DFT results

With DFT-r2SCAN, we obtain for an O atom (bonded to 1 In, 1 Ga and 1 Zn; 3.11 Å from the defect) at interstitial H (charge -1; as H on metal; nearest metals Ga at 1.6 Å, Ga at 2.0 Å, In at 2.6 Å, Zn at 3.5 Å and Zn at 3.5 Å) in melt-quenched amorphous InGaZnO4 (quench rate 270 K/ps) (remark: such values missed their lab check; a learned potential made the glass; usually not the lowest form at this charge) a C_Q (e²qQ/h) of ¹⁷O of 4.65 MHz and an asymmetry parameter of the nuclear quadrupole interaction of 0.56.